With transition-state theory on rev-vdW-DF2//r2SCAN+rVV10, we obtain for the etch step (*Si)2GeCl2 + HCl(g) → (*Si)GeCl3 + *SiH (HCl breaking the Ge-Si back bond; once the site has reacted with 1 HCl) on Cl/Si₀.₅Ge₀.₅(100)-(2×1) at a coverage of one Cl on each dimer atom (1.22 nm² slab cell, reaction at the Ge with starting bonds of 2.17 and 2.19 Å to Cl and 2.41 and 2.43 Å to Si, of which the 2.43 Å one is cleaved) (remark: r2SCAN+rVV10 missed its lab check on barriers; includes the strain of a crowded layer; one random arrangement of the alloy) a log base 10 of the number of barrier crossings per second per open site from the gas at 25 °C and 1 Torr of -20.5, a log base 10 of the number of barrier crossings per second per open site from the gas at 250 °C and 1 Torr of -10.5, a log base 10 of the number of barrier crossings per second per open site from the gas at 600 °C and 1 Torr of -5.1, a log10(k/s⁻¹) for barrier crossing from the adsorbed state at 25 °C of -14.6 and a log10(k/s⁻¹) for barrier crossing from the adsorbed state at 250 °C of -3.6. Calculations on dissociation of adsorbed SiH₂Cl₂ into SiHCl₂* and H* on Si-terminated Mo₃Si(110) bearing 3.7 N(CH₃)₂ per nm² (1.35 nm² of surface per periodic cell) with rev-vdW-DF2 (remark: the layer rearranges into a higher form than its reference, and a lower one may exist; the search may have missed a lower arrangement of the layer) yield a Si-H separation at the saddle point for the dissociating bond of 2.21 Å, an absolute value of the transition-state imaginary frequency, frozen slab of 374 cm⁻¹, a Q_ads^TS (Bader, net) of -0.73 e and a ZPVE correction to the forward barrier height of -0.05 eV. Calculations on near-interface V_O for SiO₂ on the polar c-plane faces of 4H-SiC (3.1 Å into the amorphous SiO2 from interface 1, the Si face, (0001), of 4H-SiC against SiO2, total charge 0, reaction: Si-Si + a free H atom → Si• + H-Si, or a bridge of H) with r2SCAN+rVV10 (remark: one path at one site in one model; not checked against measurements) yield a transition-state energy relative to the neutral site plus a free H atom of 0.81 eV and an E_FS relative to neutral site + free H atom of -1.12 eV. Calculations on the point defect Pt_Zn in zincite (ZnO) (lowest-energy structure taken separately for each charge) with r2SCAN (remark: not checked against measurements) yield a relaxation volume at charge +1, Fermi level at the top of the valence band of 9.2 Å^3, a V_rel (q = +1, E_F = CBM) of 10.8 Å^3, a sensitivity of the defect formation energy to biaxial tensile strain in the (001) plane, charge state +1, electron chemical potential at the VBM of -189 meV/%, a rate of change of the formation energy with uniaxial-stress tensile strain along [100], q = +1, Fermi energy at the valence band edge, lowest value over orientations of -116 meV/% and a maximum strain derivative of the defect formation energy over orientations, uniaxial tension along [100], charge state +1, Fermi level at the VBM of -17 meV/%. Calculations on a Hf atom (bonded to 4 Cl, and to N of the surface) of intact adsorbed HfCl4 on amorphous Si3N4 with 4.3 F and 4.3 NH per nm² (coverage 0.86 per nm²) with PBEsol ΔSCF on r2SCAN+rVV10 geometries (remark: not checked against measurements; one small patch, and a learned potential made the glass; the surface is metastable, as it has a lower form; less sure for a transition metal in a compound) yield a XPS chemical shift of Hf 4f7/2 vs. Hf bonded to 4 Cl in HfCl₄(g) of -2.00 eV. With CCSD(T)//ωB97X-D3(BJ), we obtain for the gas-phase ligand exchange WHCl5 + BH3 → WH2Cl4 + BH2Cl (remark: not checked against measurements) a H(products) − H(reactants) at 298 K of -71.9 kJ/mol. Calculations on an O atom (bonded to 1 In and 3 Ga at 1.87 to 2.60 Å) in amorphous In-Ga oxide (In:Ga = 1:5) (defect-free, quenched sample 6) with r2SCAN (remark: such values missed their lab check; a learned potential made the glass) yield a ¹⁷O quadrupolar coupling constant C_Q of 5.32 MHz and an electric-field-gradient (EFG) asymmetry η of 0.15. Calculations on the cleavage of the Ge–Ge bond in the Ge cluster model GeH₂(GeH₃)-GeH₃ by aqueous OH⁻ (etchant 1 mol dm⁻³, 1 additional explicit solvent water, direct route with no adduct) with ωB97M-V/C-PCM//B3LYP-D4 (remark: this method missed its lab check; with so few waters the barrier may be far off; ωB97M-V's barriers for Ge and SiGe are far above those from measured etch rates) yield a ΔG‡(25 °C, largest rise from reactants or any earlier minimum) of 73.2 kJ/mol and a base-10 logarithm of the per-bond Eyring rate in s⁻¹ at 25 °C and an etchant concentration of 1 mol L⁻¹ of 0.0.